First-principles data

Formula  Symmetry  Case  Functional  Result
Pd$_2$Ni$_3$  C2/m, No. 12  (100) surface plane, 11.0 Å thin film  GGA-PBEsol  mean distance to the nearest neighbour 2.488 Å; distance between the film's outermost nuclei 9.980 Å; shortest distance between two atoms 2.454 Å
scotlandite (lead sulfite)  -  (010) surface plane, 8.0 Å thin film  RPBE  calculated band gap 2.61 eV